Within r2SCAN with semicore states, an O atom (bonded to 3 In at 2.03 to 2.12 Å) in amorphous In-Zn oxide (In:Zn = 5:1) (defect-free, quenched sample 7) (remark: such values missed their lab check; a learned potential made the glass) is found to have a quadrupole coupling C_Q of ¹⁷O of 4.77 MHz.